- germanium (Ge), Mn_Ge, at the measured lattice, charge -2, spin 5/2, about Td symmetry, nucleus: Ge with 3 Ge at 2.43 to 2.44 Å and 1 Mn at 2.46 Å, 2.46 Å from the atom with the most spin, mean of 4 alike: PBEsol on HSE06 geometries (remark: the isotropic part lacks core polarization) isotropic ⁷³Ge hyperfine coupling a 2.38 MHz, axial ⁷³Ge hyperfine coupling b (A∥ = a + 2b) 0.04 MHz
- rutile germanium oxide, Cu_Ge, charge 0, spin 3/2, about Cs symmetry, nucleus: Ge with 6 O at 1.82 to 1.97 Å, 2.95 Å from the atom with the most spin: DD-PBE0 on HSE06 geometries (remark: the isotropic part lacks core polarization) isotropic ⁷³Ge hyperfine coupling a 4.22 MHz, axial ⁷³Ge hyperfine coupling b (A∥ = a + 2b) -0.11 MHz